r2SCAN+U predicts that Mn4O5(OH)3 (Cm) has a largest atomic moment of 3.38 μB, a magnetisation of 1.35 T and a lead of parallel spins over the best other order of 10 meV per magnetic atom.

DFT (r2SCAN) predicts that CaNb6Ga (I4/mmm) has a volume of 19.9 Å³/atom.

GW (G₀W₀@HSE06) gives Rb3SeS2 (P-62m) a calculated band gap of 3.72 eV.

DFT (r2SCAN) gives CaHfGe2 (Pmmn) a volume of 20.8 Å³/atom.